A W-on-Mo substitution in Cu2MoSe4 (I-42m, tetragonal) (1/5 substitution) was studied in r²SCAN (remark: doubtful: it includes the strain energy of another functional's geometry), where its substitutional energy equals 0.17 eV.

Within AM05, a Mg-on-In substitution in ordered AuIn0.5Al1.5 (P-4m2, tetragonal) (1/4 substitution) (remark: doubtful: it includes the strain energy of another functional's geometry) is found to have a substitutional energy of -0.40 eV.

A Br-on-S substitution in AgSO4 (P-1, triclinic) (1/6 substitution) was studied in GGA-PBEsol, where its substitutional energy equals 7.38 eV.

A Si-on-Ge substitution in Nb4GeC2Sb (P-6m2, hexagonal) (1/4 substitution) was studied in r²SCAN, where its substitutional energy equals 0.03 eV.

Within r²SCAN, a Be-on-In substitution in Ti2InN MAX phase (1/8 substitution) is found to have a substitutional energy of 0.93 eV.

Within r2SCAN+D3(BJ), a vanadium-on-Ti substitution (site 2 of 2) in TiTaRu2 (Cmmm, orthorhombic) (1/6 substitution) is found to have a substitutional energy of 1.42 eV.

A Fe-on-Au substitution in Nb3Au2 (I4/mmm, tetragonal) (1/10 substitution) was studied in SevenNet-l3i5 (machine-learned potential), where its substitutional energy equals 0.43 eV.

A Pt-on-Rh substitution in Heusler Rh2CuSn (1/16 substitution) was studied in r2SCAN+SOC, where its substitutional energy equals 0.00 eV.

Within HSE, Ga substituting for Sn (site 6 of 7) in Sn7Ge2Si5 (Imm2) (1 in 14) (remark: doubtful: it includes the strain energy of another functional's geometry) is found to have a substitutional energy of -0.17 eV.

A La-on-Ba substitution in BaCaZnSe3 (Cmcm, orthorhombic) (1/6 substitution) was studied in GGA-PBEsol, where its substitutional energy equals 1.00 eV.

Within GGA-PBEsol, In substituting for Sn in MgSnPAs (I212121) (1 in 8) is found to have a substitutional energy of 0.61 eV.

Within HSE, a Sc-on-vanadium substitution in MoVSe2Te2 (P3m1, trigonal) (1/4 substitution) (remark: doubtful: it includes the strain energy of another functional's geometry) is found to have a substitutional energy of -0.95 eV.

A Bi-on-Te substitution (site 2 of 3) in Mg3Cd2ZnTe6 (P-4m2, tetragonal) (1/24 substitution) was studied in SCAN+rVV10 (remark: doubtful: it includes the strain energy of another functional's geometry), where its substitutional energy equals 2.29 eV.

Te substituting for Br (next to 2 Ca) in Rb2CaBr4 (C2/m) (1 in 20) was studied in BEEF-vdW (remark: doubtful: it includes the strain energy of another functional's geometry), where its substitutional energy equals 3.00 eV.

Within GGA-PBEsol, a Si-on-Al substitution in SrGa2Al (Pnma, orthorhombic) (1/8 substitution) is found to have a substitutional energy of 0.25 eV.

An Al-on-Zn substitution (next to 9 Ni and 3 Zn) in Ni3Zn4 (P63/m, hexagonal) (1/16 substitution) was studied in SG4, where its substitutional energy equals -0.90 eV.

A Sb-on-Pd substitution (site 2 of 2) in D024 TiPd3 (P63/mmc, hexagonal) (1/36 substitution) was studied in LDA (remark: doubtful: it includes the strain energy of another functional's geometry), where its substitutional energy equals 1.64 eV.

Within r²SCAN, Al substituting for Ge (6-fold site) in Ca3Mg4Ge4 (C2/m) (1 in 12) is found to have a substitutional energy of 1.32 eV.

Within r2SCAN+rVV10, an In-on-Mo substitution in scheelite-type BaMoO4 (I41/a, tetragonal) (1/4 substitution) (remark: doubtful: it includes the strain energy of another functional's geometry) is found to have a substitutional energy of 9.97 eV.

Within PET-MAD-S 1.6 (machine-learned potential), a Sr-on-Y substitution (15-fold site) in Y5As3 (P63/mcm, hexagonal) (1/20 substitution) is found to have a substitutional energy of 0.60 eV.

A Ni-on-Pd substitution in Y2RhPd (P4/mmm, tetragonal) (1/8 substitution) was studied in r²SCAN, where its substitutional energy equals 1.25 eV.

A Ga-on-Al substitution in BaLaAl2Ge2 (P-3m1, trigonal) (1/8 substitution) was studied in r²SCAN, where its substitutional energy equals -0.22 eV.

A vanadium-on-Mo substitution in rhombohedral MoB2 (1/8 substitution) was studied in BEEF-vdW (remark: doubtful: it includes the strain energy of another functional's geometry), where its substitutional energy equals -0.58 eV.

Within r²SCAN, a Te-on-Se substitution in ordered In0.5Al0.5Se (I4/mcm, tetragonal) (1/16 substitution) is found to have a substitutional energy of 0.84 eV.